DFT results

The etch step (*Ge)2(*GeH)Ge(OCH3) + HCl(g) → (*Ge)2GeCl(OCH3) + *GeH2 (HCl breaking the Ge-Ge dimer bond) on H-terminated Ge(100)-(2×1) (one H per dimer atom) (1.28 nm² supercell) was studied in transition-state theory on rev-vdW-DF2//r2SCAN+rVV10 (remark: r2SCAN+rVV10 missed its lab check on barriers), where its log10 reaction rate (s⁻¹ per free site, from gas, 1 Torr, 25 °C) equals -11.2, its log10 reaction rate (s⁻¹ per free site, from gas, 1 Torr, 250 °C) equals -5.0 and its log10 reaction rate (s⁻¹ per free site, from gas, 1 Torr, 600 °C) equals -1.6. Within transition-state theory on r2SCAN+rVV10, the reaction N-SiH2Me* + NH3 → N-SiHMe(NH2)* + H2 (co-reactant's ligand exchange; following N-H* + SiH3Me → N-SiH2Me* + H2; the grafted Si is bonded to one NH of the surface) on β-Si₃N₄(0001) surface with 6.0 NH₂/nm² and 6.0 NH/nm² (1.50 nm² surface cell) (remark: this method missed its lab check on barriers) is found to have a log10 reaction rate (s⁻¹ per free site, from the gas, 1 Torr, 100 °C) of -15.8, a log10 reaction rate (s⁻¹ per free site, from the gas, 1 Torr, 200 °C) of -12.2, a log10 reaction rate (s⁻¹ per free site, from the gas, 1 Torr, 300 °C) of -9.8, a log10 reaction rate (s⁻¹ per free site, from the gas, 1 Torr, 400 °C) of -8.1, a base-10 log of the elementary-step rate constant, in s⁻¹, from the adsorbed initial state at 100 °C of -9.0 and a base-10 log of the elementary-step rate constant, in s⁻¹, from the adsorbed initial state at 200 °C of -4.7. Within transition-state theory on ωB97M-V//r2SCAN+rVV10, the reaction H(g) + CH3* → CH4(g) (abstraction by a radical) at a surface Si atom on otherwise H-saturated 4H-SiC(11-20) (H on an adjacent C, 1.07 nm² surface cell) (remark: r2SCAN+rVV10 missed its lab check on barriers) is found to have a base-10 logarithm of the per-site rate (s⁻¹, per free site) of barrier crossing from the gas at 1 Torr and 1100 °C of 1.1, a base-10 logarithm of the per-site rate (s⁻¹, per free site) of barrier crossing from the gas at 1 Torr and 1350 °C of 1.7 and a base-10 logarithm of the per-site rate (s⁻¹, per free site) of barrier crossing from the gas at 1 Torr and 1600 °C of 2.2. Within transition-state theory on rev-vdW-DF2//r2SCAN+rVV10, the reaction Ga(CH3)3(g) + H* → Ga(CH3)2* + CH4(g) (exchange with a surface group; the two bonds swap partners) at a surface Ge atom next to Si on hydrogen-terminated Si(001)-2×1 surface (2.36 nm² surface cell) (remark: not checked against measurements) is found to have a log10 reaction rate (s⁻¹ per free site, from the gas, 1 Torr, 400 °C) of -2.2, a log10 reaction rate (s⁻¹ per free site, from the gas, 1 Torr, 600 °C) of -1.3, a log10 reaction rate (s⁻¹ per free site, from the gas, 1 Torr, 800 °C) of -0.8, a log10 reaction rate (s⁻¹ per free site, from the gas, 1 Torr, 1000 °C) of -0.4, a base-10 log of the elementary-step rate constant, in s⁻¹, from the adsorbed initial state at 400 °C of 6.1 and a base-10 log of the elementary-step rate constant, in s⁻¹, from the adsorbed initial state at 600 °C of 7.5. The reaction O-Mn(C5H5)* + H2O → O-Mn(OH)* + CpH (co-reactant's ligand exchange; following O-H* + MnCp2 → O-Mn(C5H5)* + CpH; the grafted Mn is bonded to one O and one OH of the surface) on α-cristobalite SiO2(101) with 4.9 single silanols per nm² (1.63 nm² cell) was studied in transition-state theory on RPBE//r2SCAN+rVV10 (remark: r2SCAN+rVV10 missed its lab check on barriers; a lower path may exist; the reference surface isn't in its lowest form; the reference surface relaxed to a lower form), where its base-10 logarithm of the per-site rate (s⁻¹, per free site) of barrier crossing from the gas at 1 Torr and 100 °C equals -0.7, its base-10 logarithm of the per-site rate (s⁻¹, per free site) of barrier crossing from the gas at 1 Torr and 200 °C equals -0.2, its base-10 logarithm of the per-site rate (s⁻¹, per free site) of barrier crossing from the gas at 1 Torr and 300 °C equals 0.1, its base-10 logarithm of the per-site rate (s⁻¹, per free site) of barrier crossing from the gas at 1 Torr and 400 °C equals 0.4, its log10[k(100 °C)/s⁻¹], starting from the adsorbed state equals 7.7 and its log10[k(200 °C)/s⁻¹], starting from the adsorbed state equals 8.8. Within transition-state theory on HSE06-D3(BJ)//r2SCAN+rVV10, the ligand transfer F* + SiHCl(CH3)2 → H* + SiFCl(CH3)2, which hands H to a top Hf atom (originally bonded to 5 F and 3 O) on surface-fluorinated monoclinic HfO₂(-111) (F coverage: 18.3 atoms/nm²) (surface unit cell of 1.31 nm²) (remark: r2SCAN+rVV10 missed its lab check on barriers; the products lie above the transition state; the starting site has a lower form; the surface is metastable, as it has a lower form) is found to have a log10 of the rate per empty site in s⁻¹ for gas-phase reactant at 1 Torr crossing the barrier at 150 °C of -5.8, a log10 of the rate per empty site in s⁻¹ for gas-phase reactant at 1 Torr crossing the barrier at 250 °C of -4.8, a log10 of the rate per empty site in s⁻¹ for gas-phase reactant at 1 Torr crossing the barrier at 350 °C of -4.1, a log10 of the kinetic constant in s⁻¹ for the adsorbed molecule passing over the barrier at 150 °C of -1.8, a log10 of the kinetic constant in s⁻¹ for the adsorbed molecule passing over the barrier at 250 °C of 0.8 and a log10 of the kinetic constant in s⁻¹ for the adsorbed molecule passing over the barrier at 350 °C of 2.5. Within transition-state theory on RPBE//r2SCAN+rVV10, the reaction SiH2Cl2 → SiH2Cl* + Cl* (dissociative adsorption) on bare Si(100)-p(2×2) with asymmetric dimers (1.18 nm² surface cell) (remark: r2SCAN+rVV10 missed its lab check on barriers; a barrierless path may exist) is found to have a log10 reaction rate (s⁻¹ per free site, from the gas, 1 Torr, 200 °C) of -2.2, a log10 reaction rate (s⁻¹ per free site, from the gas, 1 Torr, 300 °C) of -1.7 and a log10 reaction rate (s⁻¹ per free site, from the gas, 1 Torr, 400 °C) of -1.3. The reaction PH3(g) → PH2* + H* (dissociative adsorption; PH2 goes to the Al atom and H to the N atom) at two bonded surface atoms (bare Al and bare N) on clean AlN(11-20) surface (1.07 nm² surface cell) was studied in transition-state theory on r2SCAN+rVV10 (remark: this method missed its lab check on barriers), where its log10 reaction rate (s⁻¹ per free site, from the gas, 1 Torr, 1100 °C) equals 2.6, its log10 reaction rate (s⁻¹ per free site, from the gas, 1 Torr, 1350 °C) equals 2.8, its log10 reaction rate (s⁻¹ per free site, from the gas, 1 Torr, 1600 °C) equals 2.9, its base-10 log of the elementary-step rate constant, in s⁻¹, from the adsorbed initial state at 1100 °C equals 9.1, its base-10 log of the elementary-step rate constant, in s⁻¹, from the adsorbed initial state at 1350 °C equals 9.7 and its base-10 log of the elementary-step rate constant, in s⁻¹, from the adsorbed initial state at 1600 °C equals 10.2.